Simulation summary

rhombohedral lithium bismuth sulfide LiBiS2 [R-3m, rhombohedral] by GGA-PBE → calculated electronic band gap 1.39 eV
Co7FeNi8 [Fmmm] by DFT-LDA → calculated electronic band gap 0.00 eV
rhombohedral C3 Ge2 Si5 [R3m, rhombohedral], +1.12% shear strain between [0001] and [1-100] by GGA-PBEsol → calculated electronic band gap 0.00 eV
GaBN2 [P-62m] by HSE06@PBE → calculated electronic band gap 3.55 eV